formula & space group & case & theory & remark & enthalpy of formation [eV per atom] & expt. \\
\hline
NiPt$_{4}$W$_{2}$Si$_{5}$ & Pm, #6 & - & r2SCAN meta-GGA & - & -0.40 & - \\
NiIrCoRuSi$_{8}$ & P2/m, #10 & - & r2SCAN meta-GGA & - & -0.41 & - \\
NbTaC2 & P4/mmm & - & PET-MAD-S 1.6 (machine-learned potential) & - & -0.72 & - \\
Ga$_{2}$In$_{2}$AlP$_{3}$As$_{2}$ & Cm, #8 & - & PBE+D3(BJ) & doubtful: it includes the strain energy of another functional's geometry & -0.29 & - \\
Ga$_{6}$TeSe$_{5}$ & - & 2D sheet & DFT-LDA & doubtful: it includes the strain energy of another functional's geometry & -0.46 & - \\
InBPAs & P3m1 & - & vdW-DF-C09 & doubtful: it includes the strain energy of another functional's geometry & 0.15 & - \\
FeSi-type MnSi & - & - & GGA-PBE & - & -0.47 & formation enthalpy -14.48 kcal/mol (298 K) \\
Ge$_{2}$SSb$_{2}$SeTe$_{3}$ & No. 8 & - & PET-MAD-S 1.6 (machine-learned potential) & - & -0.08 & - \\
SnPb$_{4}$Te$_{2}$S$_{3}$ & C2/m, #12 & - & MACE-MPA-0 (machine-learned potential) & - & -0.44 & - \\
Co$_{3}$Ti$_{3}$GeSi$_{2}$ & P$\bar{6}$2m, #189 & - & GGA-PBE & doubtful: it includes the strain energy of another functional's geometry & -0.68 & - \\
Cd3Sb2P4 & P-43m & - & GGA-PBE & - & 0.18 & - \\
ordered InSe$_{0.5}$S$_{0.5}$ & R3m, #160 & - & DFT-LDA & doubtful: it includes the strain energy of another functional's geometry & -0.57 & - \\
Ti$_{4}$TaHf$_{3}$Si$_{8}$ & Pm, #6 & - & PW91 & doubtful: it includes the strain energy of another functional's geometry & -0.71 & - \\
1T-SnSSe & - & - & DFT-LDA & - & -0.42 & - \\
GaIn$_{3}$Te$_{3}$Se & Immm, #71 & - & optB86b-vdW & doubtful: it includes the strain energy of another functional's geometry & -0.30 & - \\
PbCdI4 & P2/m & sheet, 1 layer & PBE+D3(BJ) & - & -0.83 & - \\
WMoS2Se2 & Pm & sheet, 1 layer & GGA-PBE & doubtful: it includes the strain energy of another functional's geometry & -0.75 & - \\
4H-SiC & - & - & GGA-PBE & doubtful: it includes the strain energy of another functional's geometry & -0.27 & formation enthalpy -0.345 eV/atom (4H) \\
Cd$_{3}$SSe$_{2}$ & I$\bar{4}$m2, #119 & - & r2SCAN meta-GGA & - & -0.76 & - \\
Zn$_{5}$BeO$_{6}$ & P31m, #157 & - & GGA-PBE & - & -1.63 & - \\
Hf6W6Bi3Sb & R3 & - & AM05 & doubtful: it includes the strain energy of another functional's geometry & 0.25 & - \\
YMg$_{4}$Ba & P$\bar{6}$m2, #187 & - & GGA-PBEsol & - & -0.03 & - \\
RbLiO & Pnma & - & GGA-PBEsol & - & -1.44 & - \\
Cd$_{8}$SeS$_{3}$Te$_{4}$ & P3m1, #156 & - & PET-MAD-S 1.6 (machine-learned potential) & - & -0.65 & - \\